DFT results

We ran DFT (r2SCAN) on a self-trapped hole in orthorhombic CdCu2GeSe4 (remark: no self-trapped carrier was found) and found that its EST is 0.00 eV.
When a self-trapped electron in MoO6Te in R-3 is calculated with DFT (r2SCAN) (remark: no self-trapped carrier was found), the EST is 0.00 eV.
When a self-trapped hole in BaF10Te2 in C2/c is calculated with r²SCAN+rVV10, the EST is 1.22 eV, the energy level above the valence band maximum is 3.49 eV, the distortion energy E_dist is 2.27 eV and the hopping energy barrier E_hop is 0.41 eV.
We ran DFT (r2SCAN) on a self-trapped electron in open-framework Si (Si24) (remark: no self-trapped carrier was found) and found that its EST is 0.00 eV.